Simulation summary

rock-salt TiC (Fm-3m), (100) surface
functional: RPBE
adsorption energy of intact H$_2$O (RPBE): -0.24 eV

GaTi3N2 (P63/mmc), (10-10) surface
functional: RPBE
adsorption energy of intact H$_2$O (RPBE): -0.49 eV

Ti$_3$GeN$_2$ (P6$_3$/mmc), (10-10) facet
functional: RPBE
adsorption energy of intact H$_2$O (RPBE): -0.43 eV

NiY$_3$ (Pnma), (010) facet
functional: RPBE
adsorption energy of intact H$_2$O (RPBE): -0.72 eV

Pb$_3$Hf$_5$B (P6$_3$/mcm), (10-10) facet
functional: RPBE
adsorption energy of intact H$_2$O (RPBE): -0.56 eV

ZrCu4Si2 (P42/mnm), (211) surface
functional: RPBE
adsorption energy of intact H$_2$O (RPBE): -0.66 eV

Ga$_4$La$_3$ (Immm), (001) facet
functional: RPBE
adsorption energy of intact H$_2$O (RPBE): -0.49 eV

NbMoB (Cmcm), (111) surface
functional: RPBE
adsorption energy of intact H$_2$O (RPBE): -0.55 eV

Zn$_3$Ag$_2$Nd (P6/mmm), (0001) facet
functional: RPBE
adsorption energy of intact H$_2$O (RPBE): -0.41 eV

GaRe$_2$Ti$_3$ (P4/mmm), (001) facet
functional: RPBE
adsorption energy of intact H$_2$O (RPBE): -0.52 eV

TiGaGe (Cmcm), (010) surface
functional: RPBE
adsorption energy of intact H$_2$O (RPBE): -0.25 eV

Bi$_3$Ba$_4$ (I-43d), (100) facet
functional: RPBE
adsorption energy of intact H$_2$O (RPBE): -0.59 eV

GaCu$_2$La$_2$ (Immm), (001) facet
functional: RPBE
adsorption energy of intact H$_2$O (RPBE): -0.56 eV

Ru$_2$YB$_2$ (Fddd), (111) facet
functional: RPBE
adsorption energy of intact H$_2$O (RPBE): -0.79 eV

D019 AlTi$_3$, (0001) facet
functional: RPBE
adsorption energy of intact H$_2$O (RPBE): -0.48 eV

Hf$_3$CaN$_4$ (Cmmm), (021) facet
functional: RPBE
adsorption energy of intact H$_2$O (RPBE): -0.40 eV